Task: estimate the DFT-r2SCAN result for Ti₆TaPd₉ (P4/nmm, no. 129).
Answer: net magnetic moment μ 0.00 μ_B/atom